First-principles data

r²SCAN gives a Ga atom (neighbours O at 1.83, 1.84 and 1.88 Å; H at 1.65 Å; nearest metal In at 3.02 Å; 1.65 Å from the defect) at an O vacancy holding one H (charge +1; as H on metal; the missing O was bonded to 2 In, 1 Ga and 1 Zn; nearest metals Ga at 1.8 Å, In at 2.2 Å, In at 2.6 Å, Zn at 3.6 Å and Zn at 3.7 Å) in amorphous InGaZnO4 of low density (5.53 g/cm³) (remark: not checked against measurements; a learned potential made the glass; includes a lasting rearrangement of the glass; without the cell's charged background, about 0.2 eV higher per unit of positive charge; with the core hole its sign may differ) a Ga 1s binding energy shift in the initial-state approximation, relative to the Ga mean in the pristine film of 0.09 eV and a Ga 1s binding energy shift without final-state effects, relative to the same atom in the absence of the defect of 0.14 eV.